DFT results

With PBEsol, we obtain for chalcopyrite copper gallium disulfide (uniaxially strained by -1% along [110]) a strain energy E_s of 0.605 meV/atom and a uniaxial stress (tension positive) of -1.060 GPa. Calculations on Mg2CdHgZn2Te6 (#3) (+2.4% biaxial strain in (001), no Poisson relaxation) with PBEsol yield a strain energy E_s of 10.95 meV/atom and a direction-averaged in-plane stress σ_ip (positive for tension) of 2.442 GPa.